DFT results

## largely disordered IrLu on an a-HfO₂ substrate, with 2 interfacial O atoms per nm²
DFT-r2SCAN results
remark: a learned potential made the glass
work function of the metal surface exposed by separating the interface: 3.482 eV
unrelaxed work of separation: 4.386 J/m2

## In0.75Ga0.25As0.25P0.75/InP on InP(001)
HSE06 + SOC results
CBO (InP − In₀.₇₅Ga₀.₂₅As₀.₂₅P₀.₇₅): 0.072 eV
VBO (In₀.₇₅Ga₀.₂₅As₀.₂₅P₀.₇₅ − InP): 0.174 eV
calculated Eg(In₀.₇₅Ga₀.₂₅As₀.₂₅P₀.₇₅): 1.138 eV
calculated Eg(InP): 1.384 eV

## Sr(111) on TiAl-ended Ti3AlN(001) (antiperovskite structure)
r²SCAN+rVV10 results
interfacial work of separation: 1.45 J/m2
equilibrium contact angle: 0 °
separation between the metal and substrate slabs: 2.93 Å

## ZnS₁₋ₓTeₓ (x = 0.125)/ZnₓCd₁₋ₓS (x = 0.8125) heterojunction grown on Zn₀.₈₁₂₅Cd₀.₁₈₇₅S(001)
HSE06 + SOC results
CBO (Zn₀.₈₁₂₅Cd₀.₁₈₇₅S − ZnS₀.₈₇₅Te₀.₁₂₅): -0.157 eV
VBO (ZnS₀.₈₇₅Te₀.₁₂₅ − Zn₀.₈₁₂₅Cd₀.₁₈₇₅S): 0.572 eV
calculated Eg(ZnS₀.₈₇₅Te₀.₁₂₅): 2.623 eV
calculated Eg(Zn₀.₈₁₂₅Cd₀.₁₈₇₅S): 3.038 eV

## tetragonal MgSiAs₂(101) on tetragonal ZnSnP₂(101), fit 2
r²SCAN+rVV10 with HSE06 band edges results
remark: not checked against measurements
VBO (MgSiAs₂ − ZnSnP₂): -0.13 eV
CBO (MgSiAs₂ − ZnSnP₂): -0.09 eV

## MgRh on c-BN(001)
r²SCAN with HSE06 band edges results
remark: this method failed its lab check
ΦBn: 3.72 eV
ΦBp: 2.06 eV

## hexagonal CaAgAs(0001) on orthorhombic Sr₂PdO₃(001)
r²SCAN+rVV10 with HSE06 band edges results
VBO (CaAgAs − Sr₂PdO₃): 2.04 eV

## V(110)/YF₃(001) interface
r²SCAN+rVV10 results
remark: this method failed a lab check: a work of adhesion's change between two substrates
interfacial work of separation: 1.13 J/m2
work of adhesion (lesser of the work of separation and twice the metal surface energy): 1.13 J/m2
equilibrium contact angle: 128 °

## ZnS0.875Se0.125/ZnS on Zn0.9375Cd0.0625S(110)
HSE06 + SOC results
CBO (ZnS − ZnS₀.₈₇₅Se₀.₁₂₅): 0.003 eV
VBO (ZnS₀.₈₇₅Se₀.₁₂₅ − ZnS): 0.145 eV
calculated Eg(ZnS₀.₈₇₅Se₀.₁₂₅): 3.178 eV
calculated Eg(ZnS): 3.326 eV

## hexagonal Hf₅Ge₃(10-10) grown on cubic GaAs(110)
r²SCAN+rVV10 results
shortest nearest-neighbor distance across the interface: 2.62 Å
interface dipole barrier: -0.71 eV

## rhombohedral Al₄C₃(0001) on orthorhombic PdF₄(110)
r²SCAN+rVV10 with HSE06 band edges results
VBO (Al₄C₃ − PdF₄): 2.10 eV
CBO (Al₄C₃ − PdF₄): 1.29 eV

## W(110)/VSi-ended V₃Si(001) interface
r²SCAN+rVV10 results
interfacial work of separation: 5.43 J/m2
work of adhesion (lesser of the work of separation and twice the metal surface energy): 5.43 J/m2
equilibrium contact angle: 67 °
separation between the metal and substrate slabs: 2.12 Å

## orthorhombic LaFeO₃(001) on cubic MgSe(100)
r²SCAN+rVV10 with HSE06 band edges results
VBO (LaFeO₃ − MgSe): -1.58 eV
CBO (LaFeO₃ − MgSe): -0.46 eV

## amorphous Nb0.8Si0.2O2.4 on 4H-SiC
r²SCAN with hybrid band edges results
remark: a learned potential made the glass
valence band offset (barrier for holes): 2.624 eV

## Pt₃Sn/GaN(000-1) interface
r²SCAN with HSE06 band edges results
remark: this method failed its lab check
ΦBn: 1.37 eV
ΦBp: 1.78 eV

## pyrite-type PdSb₂(100) grown on anti-Ruddlesden–Popper Ca₄Bi₂O(001)
r²SCAN+rVV10 results
remark: this method failed a lab check: work of separation
interfacial work of separation: 0.90 J/m2

## Ti₅Si₃/Si(110) interface, with interfacial In
DFT-r2SCAN results
interfacial energy σ: 0.83 J/m2

## amorphous SiO2/largely crystalline HfO2 with an oxide layer of 50% Ge and 50% Rb, at 3.6×10¹⁴ cations/cm²
r²SCAN with HSE06's opening results
remark: a learned potential made the glass; this method failed its lab check
calculated band gap Eg of the slab: 4.764 eV

## W/ZnTe(001) interface
DFT-r2SCAN results
interfacial energy σ: 2.26 J/m2

## cubic MgTe₂(110) grown on orthorhombic SrV₂O₆(001)
r²SCAN+rVV10 results
interfacial work of separation: 0.47 J/m2
shortest nearest-neighbor distance across the interface: 2.01 Å
interface dipole barrier: 0.56 eV

## Ge/Si0.96875Ge0.03125 on Ge(001)
HSE06 + SOC results
CBO (Si₀.₉₆₈₇₅Ge₀.₀₃₁₂₅ − Ge): -0.748 eV
VBO (Ge − Si₀.₉₆₈₇₅Ge₀.₀₃₁₂₅): 0.492 eV
calculated Eg(Ge): 0.716 eV
calculated Eg(Si₀.₉₆₈₇₅Ge₀.₀₃₁₂₅): 0.460 eV

## F-43m AlAs(110) on I4/mmm Ba3In2O6(001)
r²SCAN+rVV10 results
interfacial work of separation: 0.79 J/m2
shortest nearest-neighbor distance across the interface: 1.81 Å
interface dipole barrier: 2.26 eV

## monoclinic SrSiO₃(10-1) on scheelite-type HfGeO₄(001)
r²SCAN+rVV10 with HSE06 band edges results
VBO (SrSiO₃ − HfGeO₄): 0.02 eV
CBO (SrSiO₃ − HfGeO₄): 0.23 eV

## cubic BaTe(100) on cubic ScPdSb(110)
r²SCAN+rVV10 with HSE06 band edges results
VBO (BaTe − ScPdSb): -1.80 eV
CBO (BaTe − ScPdSb): -0.16 eV

## FeAl/β-Ga₂O₃(001) interface
r²SCAN with HSE06 band edges results
remark: this method failed its lab check
ΦBn: -0.06 eV
ΦBp: 4.25 eV

## rhombohedral Ba₃W₂O₉(11-23) grown on monoclinic Sc₂Si₂O₇(110)
r²SCAN+rVV10 results
interfacial work of separation: 1.03 J/m2
shortest nearest-neighbor distance across the interface: 1.98 Å
interface dipole barrier: -0.81 eV

## Rh(111)/Ti-ended Ti₅Si₃(0001) interface
r²SCAN+rVV10 results
remark: this method failed its lab check
interfacial work of separation: 5.46 J/m2
work of adhesion (lesser of the work of separation and twice the metal surface energy): 5.34 J/m2
equilibrium contact angle: 0 °

## BiSi on amorphous ZrO2
r²SCAN with HSE06 band edges results
remark: a learned potential made the glass; doubtful
ΦBp: 3.686 eV

## 1L-WS₂ covered by a-SiO₀.₈N₀.₈
DFT-r2SCAN results
remark: a learned potential made the glass; this method failed its lab check
volumetric mass density of the gate dielectric: 2.489 g/cm^3
ion-clamped dielectric constant of the insulator: 2.884

## Fd-3m Si(110) on Ia-3 La2O3(110)
r²SCAN+rVV10 results
interfacial work of separation: 1.95 J/m2
shortest nearest-neighbor distance across the interface: 1.69 Å
interface dipole barrier: 3.57 eV

## largely disordered AlZr on an a-ZrO₂ substrate
DFT-r2SCAN results
remark: a learned potential made the glass; this method failed its lab check
metal gate effective work function: 3.700 eV

## tetragonal Hf₅Te₄(100)/fergusonite GdNbO₄(010) contact
r²SCAN+rVV10 with HSE06 band edges results
remark: this method failed a lab check: a barrier's change between two metals on one substrate; 4f levels left out
ΦBn: 0.45 eV
ΦBp: 4.74 eV